First-principles data

Compound, Space group, System, Functional, Result
SrGe₂I₃Br₃, "Cm, No. 8", -, r²SCAN+rVV10, mean distance from Br to its 3 nearest neighbours 2.915 Å; mean distance from I to its 3 nearest neighbours 3.084 Å
AuAg₃(010), "C2/m, No. 12", 7.2 Å thick, r²SCAN+D3(BJ), density of states within about 0.2 eV of the Fermi level 0.255 states/eV per atom